First-principles data

Formula, Symmetry, System, Theory, Remark, Result
Cr1 Fe4 Pt18 V1, I4/mmm, -, PBEsol+DMFT, not the ground state, largest lasting moment of a d shell in the paramagnet 3.523 μB; largest instantaneous moment of a d shell 3.760 μB
Co2 Ni1 Ru1, Cm, +4.5% biaxial strain in the (010) plane, PBEsol+DMFT, -, largest lasting moment of a d shell in the paramagnet 0.871 μB; largest instantaneous moment of a d shell 1.662 μB; mass enhancement of the quasiparticles 2.195
Fe13 Ge3, Pm-3m, +1.5% uniaxial strain along [111], PBEsol+DMFT, -, largest lasting moment of a d shell in the paramagnet 2.312 μB; largest instantaneous moment of a d shell 2.572 μB
Co2 Fe9 Pt1, P4/mmm, -, PBEsol+DMFT, -, largest lasting moment of a d shell in the paramagnet 2.166 μB; largest instantaneous moment of a d shell 2.539 μB
Cr3Se4, R-3, -, PBEsol+DMFT, -, largest lasting moment of a d shell in the paramagnet 0.418 μB; largest instantaneous moment of a d shell 1.994 μB; mass enhancement of the quasiparticles 1.401
murchisite (Cr₅S₆), -, -, PBEsol+DMFT, not the ground state, largest lasting moment of a d shell in the paramagnet 3.962 μB; largest instantaneous moment of a d shell 4.096 μB
Co1 Rh3, Pm-3m, -, PBEsol+DMFT, -, largest lasting moment of a d shell in the paramagnet 0.764 μB; largest instantaneous moment of a d shell 1.672 μB; mass enhancement of the quasiparticles 1.560
Co10 Mn8 Ni1 Pd1, I4/mmm, at 7.5 GPa, PBEsol+DMFT, -, largest lasting moment of a d shell in the paramagnet 2.983 μB; largest instantaneous moment of a d shell 3.281 μB